DFT results

## Cs2 F4 O2 Te1 in C2/m, No. 12, neutral Cs-site vacancy, 36-atom simulation cell
DFT (PBEsol) results
total spin moment per cell: 1 μ_B
maximum spin magnetic moment on a single atom: 0.150 μ_B

## Br4 Hg1 Na2 in Cmmm, No. 65, neutral Na-site vacancy, 28-atom simulation cell
TM results
total spin moment per cell: 0.998 μ_B
maximum spin magnetic moment on a single atom: 0.074 μ_B

## brownmillerite-type Ca2Al2O5, substitutional Zr on the Ca site, substitution level 1/8
DFT (r2SCAN) results
total spin moment per cell: 2 μ_B
maximum spin magnetic moment on a single atom: 0.712 μ_B

## ordered Cd0.5Zn1.5SnO4 in R-3m, No. 166, neutral Zn-site vacancy, 28-atom simulation cell
r2SCAN+D3(BJ) results
total spin moment per cell: 2 μ_B
maximum spin magnetic moment on a single atom: 0.205 μ_B

## α-PbO2-type GeO2 in Pbcn, Be substituting for Ge, 1 in 16
r2SCAN+D3(BJ)-ATM results
total spin moment per cell: 2 μ_B
maximum spin magnetic moment on a single atom: 0.449 μ_B

## ordered Cd0.75Hg0.25S in P1, No. 1, substitutional Bi on the S site (site 8 of 8), substitution level 1/16
DFT (r2SCAN) results
remark: doubtful
total spin moment per cell: 0.333 μ_B
maximum spin magnetic moment on a single atom: 0.083 μ_B

## Ga2AlN3 in Pm, neutral N vacancy (site 4 of 6), 48-atom cell
DFT (r2SCAN) results
total spin moment per cell: 1 μ_B
maximum spin magnetic moment on a single atom: 0.100 μ_B

## Cs2 O3 Zr1 in Cmcm, No. 63, neutral Cs-site vacancy, 36-atom simulation cell
DFT (PBEsol) results
total spin moment per cell: 0.999 μ_B
maximum spin magnetic moment on a single atom: 0.073 μ_B

## Ta2Nb3V2N7 in P3m1, Cl substituting for N (site 4 of 7), 4.76% Cl
DFT (PBEsol) results
remark: doubtful
total spin moment per cell: 0.234 μ_B
maximum spin magnetic moment on a single atom: 0.057 μ_B

## Cd1 Ge1 O4 Zn1 in Cm, No. 8, substitutional N on the O site (site 4 of 8), 4.17% N-doped
DFT (r2SCAN) results
total spin moment per cell: 1 μ_B
maximum spin magnetic moment on a single atom: 0.571 μ_B

## Li2 O4 S1 in Cmcm, No. 63, substitutional N on the O site (2-fold site), substitution level 1/24
DFT (LDA) results
total spin moment per cell: 1 μ_B
maximum spin magnetic moment on a single atom: 0.638 μ_B

## InGa5P3As3 in P3m1, Pb substituting for In, 1 in 4
DFT (r2SCAN) results
remark: doubtful
total spin moment per cell: 0.734 μ_B
maximum spin magnetic moment on a single atom: 0.110 μ_B